Simulation summary

compound, space group, case, method, remark, result
ZrTiAs2, P63mc, -, r2SCAN, -, average volume per atom 18.9 Å3/atom
ZrPt2S3Se3, P3m1, "Te substituting for Se (site 2 of 3), 1 in 12", optB88-vdW, doubtful: it includes the strain energy of another functional's geometry, energy of substitution 0.24 eV
Co3Al2B2(100) surface, No. 65, 4.4 Å thick, vdW-DF-C09, doubtful: it includes the strain energy of another functional's geometry, surface energy 3.32 J/m^2
Sr2TaTiNi2As4, No. 21, -, r²SCAN+rVV10, -, DOS near E_F (about ±0.4 eV) 0.577 states/eV per atom; formation energy referenced to the I-4m2 phases of SrTaNiAs2 and SrTiNiAs2 -4.051 meV per atom
PtTeCl2, No. 2, -, rev-vdW-DF2, -, average electron effective mass 0.54 m₀
WNi3Zn2(101) surface, No. 123, 7.7 Å thick, MS0, doubtful: it includes the strain energy of another functional's geometry, surface energy 2.41 J/m^2
Fe6Co4PdNi, P4mm, "Mn substituting for Co (next to 5 Co and 8 Fe), 12.5% Mn", v2-sregTM, -, DOS near E_F (about ±0.4 eV) 0.859 states/eV per atom; degree of spin polarisation around E_F -47.13 %; total spin moment per cell 49.01 μ_B; maximum local spin moment 2.911 μ_B
K7TaAs4, No. 31, "Kr_i^{×} center, simulation box of 24 atoms", r2SCAN, -, max. displacement of host atoms 1.248 Å
double perovskite LiLa2ReO6, -, "Li_La^{×} center, 40-atom supercell, elemental reference states", HSE06, doubtful: it includes the strain energy of another functional's geometry, defect formation enthalpy ΔH_f 4.30 eV
Rh3Co7, Amm2, "(110) surface, 3.9 Å film", PBEsol, -, net magnetic moment μ 1.58 μB per atom
Ta5Si3, No. 69, "Cr_Si center (9-fold site), 1 out of 12", HSE06, -, DOS near E_F (about ±0.4 eV) 0.289 states/eV per atom
Sr4Zn4Bi3AsF4, No. 107, -, SevenNet-0 (machine-learned potential), -, bulk elastic modulus 46 GPa
MoNiP, No. 62, -, r²SCAN-L, -, DOS near E_F (about ±0.4 eV) 0.754 states/eV per atom
Nb2NiSi2, Immm, "V substituting for Nb, 7.14% V", r2SCAN, -, DOS near E_F (about ±0.4 eV) 0.336 states/eV per atom
Sc2N(001) surface, No. 141, 9.5 Å thick, SCAN+rVV10, -, DOS near E_F (about ±0.2 eV) 0.987 states/eV per atom
UOs2, No. 194, -, PET-MAD-S 1.6 (machine-learned potential), -, E_f -0.24 eV/atom